Ni2Zn3Si [Fd-3m], r2SCAN structure / LAK / ρλ at constant λ 13.0 ×10⁻¹⁶ Ω m²
β-Ta2H [C222], r2SCAN structure, axes a < b < c / LAK / ρ₀λ product along a (constant mean free path approximation) 8.33 ×10⁻¹⁶ Ω m² / resistivity–mean free path product for transport along b, constant-λ approximation 10.1 ×10⁻¹⁶ Ω m² / c-axis ρ₀λ figure of merit in the constant-mean-free-path approximation 10.1 ×10⁻¹⁶ Ω m² / ρλ (constant λ, from direction-averaged σ) 9.44 ×10⁻¹⁶ Ω m²
simple cubic elemental antimony, after r2SCAN structural relaxation / HSE06 (remark: without dispersion, so weakly bound layers or chains may lie too far apart; the lattice has imaginary phonons at 295 K in one or more functionals) / ρλ at constant λ 7.13 ×10⁻¹⁶ Ω m²
Ca₆Cu₂Sn₇ [C2/m, #12], r2SCAN-relaxed structure, b < c < a / PBEsol / ρλ (constant λ, from direction-averaged σ) 28.7 ×10⁻¹⁶ Ω m²
Re₂N [P6₃/mmc, #194], after r2SCAN structural relaxation / LAK / ρ₀λ product along a (constant mean free path approximation) 10.2 ×10⁻¹⁶ Ω m² / c-axis ρ₀λ figure of merit in the constant-mean-free-path approximation 14.4 ×10⁻¹⁶ Ω m² / ρλ (constant λ, from direction-averaged σ) 11.3 ×10⁻¹⁶ Ω m²
ZrSb2 [Pnnm], r2SCAN structure, axes c < a < b / LAK / ρ₀λ product along a (constant mean free path approximation) 129 ×10⁻¹⁶ Ω m² / resistivity–mean free path product for transport along b, constant-λ approximation 52.3 ×10⁻¹⁶ Ω m² / c-axis ρ₀λ figure of merit in the constant-mean-free-path approximation 78.2 ×10⁻¹⁶ Ω m² / ρλ (constant λ, from direction-averaged σ) 75.6 ×10⁻¹⁶ Ω m²
Pt₅Al₃ [Pbam, #55], r2SCAN-relaxed structure, c < a < b / LAK / ρ₀λ product along a (constant mean free path approximation) 26.4 ×10⁻¹⁶ Ω m² / resistivity–mean free path product for transport along b, constant-λ approximation 14.5 ×10⁻¹⁶ Ω m² / c-axis ρ₀λ figure of merit in the constant-mean-free-path approximation 22.3 ×10⁻¹⁶ Ω m² / ρλ (constant λ, from direction-averaged σ) 19.8 ×10⁻¹⁶ Ω m²
ZrAu₃ [Pmmn, #59], a < b setting / RPBE (remark: not checked against measurements) / ρ₀λ product along a (constant mean free path approximation) 17.6 ×10⁻¹⁶ Ω m² / resistivity–mean free path product for transport along b, constant-λ approximation 9.44 ×10⁻¹⁶ Ω m² / c-axis ρ₀λ figure of merit in the constant-mean-free-path approximation 20.7 ×10⁻¹⁶ Ω m² / directionally averaged resistivity–mean free path product, constant-λ approximation 14.2 ×10⁻¹⁶ Ω m²
Ta2NiSe5 [Cmcm], r2SCAN structure, axes a < b < c / LAK (remark: without dispersion, so weakly bound layers or chains may lie too far apart) / ρ₀λ product along a (constant mean free path approximation) 43.7 ×10⁻¹⁶ Ω m² / resistivity–mean free path product for transport along b, constant-λ approximation 646 ×10⁻¹⁶ Ω m² / c-axis ρ₀λ figure of merit in the constant-mean-free-path approximation 356 ×10⁻¹⁶ Ω m² / ρλ (constant λ, from direction-averaged σ) 110 ×10⁻¹⁶ Ω m²
CaIr₂Ge₂ [I4/mmm, #139], after r2SCAN structural relaxation / LAK / ρ₀λ product along a (constant mean free path approximation) 22.9 ×10⁻¹⁶ Ω m² / c-axis ρ₀λ figure of merit in the constant-mean-free-path approximation 14.3 ×10⁻¹⁶ Ω m² / ρλ (constant λ, from direction-averaged σ) 19.1 ×10⁻¹⁶ Ω m²
Ir (iridium) / HSE06 (remark: not checked against measurements) / ρλ at constant λ 3.91 ×10⁻¹⁶ Ω m²
Mg₃Ni₂Ga [Fd3̄m, #227], after r2SCAN structural relaxation / r2SCAN / ρλ at constant λ 15.0 ×10⁻¹⁶ Ω m²